DFT results

BaCaMn2O5 (P4/mmm), neutral Ca on the Mn site (CaMn), 36-atom host supercell, chemical potentials taken from the elemental phases
functional: BEEF-vdW
remark: not the ground state; doubtful: it includes the strain energy of another functional's geometry
defect formation energy: -1.4 eV